hydrolysis of the Ga–P bond in the GaP cluster model Ga(OH)2(H2O)-PH2 by H2O in aqueous solution, extra explicit H2O: 6, medium: pure water, reaction: hydrolysis / r2SCAN-D4/SMD//B3LYP-D4 (remark: this method missed its lab check; includes the metal's uptake of water; the metal may hold too few waters) / Gibbs energy of the intermediate relative to the separated reactants (with the bond whole and no new group other than water on the metal, 25 °C) -14.8 kJ/mol
a-InGaZnO (In:Ga:Zn = 1:1:4), O atom (neighbours Zn at 1.97 Å (which has 4 O), Zn at 2.00 Å (4 O), Zn at 2.05 Å (4 O), Zn at 2.16 Å (3 O); 2.59 Å from the defect) at an O vacancy with one H 2.1 Å away (charge -1; as H on metal; the missing O was bonded to 1 Ga and 2 Zn; the metals nearest to the vacant site are Ga at 1.5 Å, Zn at 1.6 Å, Zn at 1.9 Å, Ga at 3.3 Å and Zn at 3.4 Å) / LAK ΔSCF on r2SCAN geometries (remark: not checked against measurements; a learned potential made the glass; it may ionize in a larger cell; metals trap two of the electrons, and in HSE06 such forms are almost never as stable as charge +1; without the cell's charged background, about 0.2 eV higher per unit of positive charge) / core-level O 1s binding-energy shift (relative to its element's mean in the defect-free film) -0.54 eV
hydroxylated anatase TiO2(001), with 4.7 terminal OH per nm², O atom (bonded to Mo) of intact adsorbed MoOCl4, coverage 0.78 per nm² / r2SCAN on r2SCAN+rVV10 geometries (remark: the real surface's full reconstruction is left out) / Bader charge of O (ground state) -0.65 e
Ce:MgZnO2 (Pmc2₁) at [Ce] = 6.6×10²⁰ cm⁻³, i.e. 3.12% of the Mg sites, non-SOC calculation, ordered alloy host at its undoped r2SCAN lattice constants, periodic neutral impurity array / TASK on r2SCAN geometries (remark: not checked against measurements) / mean energy of the second-lowest majority-spin Ce f level in the conduction band (above the valence band edge) 4.49 eV / bottom of the second-lowest majority-spin Ce f level in the conduction band (above the valence band edge) 4.35 eV / top of the second-lowest majority-spin Ce f level in the conduction band (above the valence band edge) 4.53 eV / filling of the second-lowest majority-spin Ce f level in the conduction band 4.0 % / share on Ce of the second-lowest majority-spin Ce f level in the conduction band 52 %
β-Si3N4(0001) with OH and NH coverages of 6.0 and 6.0 nm⁻², etch step (*N)2(*NH)SiF + HF(g) + HF(g) → (*N)(*NH)SiF2 + *NH + HF(g) (HF breaking the Si-N back bond (to *N), with a second HF as the proton's relay), cell area 1.50 nm² / r2SCAN+rVV10 (remark: the surface is metastable, as it has a lower form) / zero-point correction to the activation barrier (from the adsorbed state) -0.01 eV / zero-point correction to the co-adsorption energy of both molecules before reaction 0.14 eV
gaseous CuH(dmap), name: (1-dimethylamino-2-propoxo)hydridocopper / binary-encounter-Bethe (BEB) theory on G0W0 levels//ωB97X-D3(BJ) (remark: not checked against measurements) / total electron-impact ionization cross section at 10 eV 0.251 Å² / total electron-impact ionization cross section at 12 eV 0.927 Å² / total electron-impact ionization cross section at 15 eV 2.62 Å² / total electron-impact ionization cross section at 20 eV 6.57 Å² / total electron-impact ionization cross section at 30 eV 12.9 Å² / total electron-impact ionization cross section at 50 eV 18.9 Å²
gaseous SiCl(OSiH3), name: chloro(siloxo)silicon / G0W0@ωB97X-D3(BJ)//ωB97X-D3(BJ) / binding energy of occupied level 1 (counted from the highest, with levels of like energy grouped) 10.0 eV / binding energy of occupied level 2 (counted from the highest, with levels of like energy grouped) 11.9 eV / binding energy of occupied level 3 (counted from the highest, with levels of like energy grouped) 12.1 eV / binding energy of occupied level 4 (counted from the highest, with levels of like energy grouped) 12.4 eV / binding energy of occupied level 5 (counted from the highest, with levels of like energy grouped) 12.4 eV / binding energy of occupied level 6 (counted from the highest, with levels of like energy grouped) 14.3 eV
amorphous indium zinc oxide with an atomic In:Zn ratio of 1:5, O atom (neighbours Zn at 1.93 Å (which has 4 O), Zn at 2.04 Å (4 O), Zn at 2.07 Å (4 O), In at 2.18 Å (5 O)), quenched sample no. 3, free of defects / HSE06 ΔSCF on r2SCAN geometries (remark: not checked against measurements; a learned potential made the glass) / core-level O 1s binding-energy shift (relative to its element's mean in the defect-free film) -0.40 eV
Ni substituting for Si at the coincidence interface of Si-terminated NiSi2(111) with O-terminated α-quartz SiO2(0001), most stable site, one antisite atom per 0.88 nm², matched at 7:4 surface cells, rotated by 19.1°, SiO2 strained by 2.4% and 2.4% / r²SCAN (remark: an idealized interface, with no sites tried inside the SiO2; the partner has distorted) / shortest Ni-Si distance from the antisite atom 2.36 Å / shortest Ni-Ni distance from the antisite atom 2.47 Å / Bader charge of the Ni antisite atom -0.16 e / Voronoi volume of the Ni antisite atom 12.6 Å³
monoclinic zirconium(IV) oxide, pair made of O-site N and Zr-site Al, charge +1, spin 1/2, on the O site with 3 Zr at a mean 2.09 Å, about C1 symmetry, nucleus: Zr with 6 O at 2.03 to 2.30 Å and 1 N at 2.24 Å, 2.24 Å from the atom with the most spin / DD-PBE0 on HSE06 geometries (remark: this charge is never the stable one) / quadrupole coupling eQVzz/h of ⁹¹Zr -50.5 MHz / net spin on the atom (in its Voronoi cell) -0.011 electrons
glassy Ga2O3, Ga atom (neighbours O at 1.89, 1.94, 1.94 and 1.97 Å; H at 1.65 Å; nearest metal Ga at 2.79 Å; 1.65 Å from the defect) at interstitial H (charge -1; as H on metal; nearest metals Ga at 1.7 Å, Ga at 1.8 Å, Ga at 2.6 Å, Ga at 2.9 Å and Ga at 3.2 Å) / r2SCAN ΔSCF (remark: not checked against measurements; a learned potential made the glass; usually not the lowest form at this charge; without the cell's charged background, about 0.2 eV higher per unit of positive charge) / core-level Ga 2p binding-energy shift (relative to its element's mean in the defect-free film) -0.37 eV
SnF4 (001), reaction Sn* + 4 F* + 4 Ga(NMe2)3(g) → Sn vacancy + Sn(NMe2)4(g) + 4 GaF(NMe2)2(g) at a top Sn atom (originally bonded to 6 F), 1.65 nm² supercell / r2SCAN+rVV10 (remark: this method missed its lab check on which materials etch) / overall reaction energy per atom removed 4.00 eV